Simulation summary

compound	symmetry	method	result
Th$_{4}$CHS	Imma	r2SCAN meta-GGA	density 9.80 g/cm3; formation energy ΔE$_{cp}$ relative to the most competing phases 187 meV atom⁻¹; cohesive energy per atom 5.97 eV atom⁻¹; electronic density of states at the Fermi level N(E$_{F}$) 0.74 per eV per atom
Cu$_{10}$SrO$_{6}$	P2$_{1}$/c	r2SCAN+U	density 5.68 g/cm3; formation energy ΔE$_{cp}$ relative to the most competing phases 30 meV atom⁻¹
ZrHf$_{2}$N$_{2}$	R3m	r2SCAN meta-GGA	density 11.21 g/cm3; formation energy ΔE$_{cp}$ relative to the most competing phases 12 meV atom⁻¹; cohesive energy per atom 7.20 eV atom⁻¹; electronic density of states at the Fermi level N(E$_{F}$) 0.29 per eV per atom
InGa2Se4	Cc	r2SCAN+rVV10	density 5.05 g/cm3; formation energy ΔE$_{cp}$ relative to the most competing phases 30 meV atom⁻¹; cohesive energy per atom 3.43 eV atom⁻¹
ordered W$_{0.75}$Mo$_{0.25}$Se$_{2}$	P-6m2	r2SCAN+rVV10	density 8.54 g/cm3; formation energy ΔE$_{cp}$ relative to the most competing phases 1 meV atom⁻¹; cohesive energy per atom 5.03 eV atom⁻¹
Cu$_{3}$Nb	Cmcm	r2SCAN meta-GGA	density 9.00 g/cm3; formation energy ΔE$_{cp}$ relative to the most competing phases 38 meV atom⁻¹; cohesive energy per atom 4.51 eV atom⁻¹; electronic density of states at the Fermi level N(E$_{F}$) 0.45 per eV per atom
TmBO$_{3}$ (thulium borate)	C2/c	r2SCAN meta-GGA	density 7.25 g/cm3; formation energy ΔE$_{cp}$ relative to the most competing phases -56 meV atom⁻¹
TiRu$_{2}$Ge	P4/mmm	r2SCAN meta-GGA	density 9.60 g/cm3; formation energy ΔE$_{cp}$ relative to the most competing phases 171 meV atom⁻¹; cohesive energy per atom 5.88 eV atom⁻¹; electronic density of states at the Fermi level N(E$_{F}$) 0.24 per eV per atom